Calculated properties

MoWS<sub>4</sub>, neutral tungsten vacancy defect in a sheet, periodic cell with 36 atoms; DFT-PBEsol; IP 5.61 eV
LiSbSe<sub>2</sub> (P2<sub>1</sub>/m), (010) surface, t<sub>film</sub> = 14.4 Å; revPBE+D3(BJ); IP 4.80 eV